First-principles data

When Fe2Rh3Cu(10-10) (P-3m1, no. 164) (3.6-Å-thick slab) is calculated with hybrid DFT (HSE06), the magnetization M is 1.7 μ_B/atom. When M-TbTaO4(010) (5.5-Å-thick slab) is calculated with hybrid DFT (HSE06), the magnetization M is 1.0 μ_B/atom. When LuFe4Ge2 (P4_2/mnm, no. 136) is calculated with hybrid DFT (HSE06), the magnetization M is 1.5 μ_B/atom. We ran DFT (PBEsol) on Nb2Fe(100) (I4/mmm, no. 139) (6.2-Å-thick slab) and found that its magnetization M is 0.3 μ_B/atom.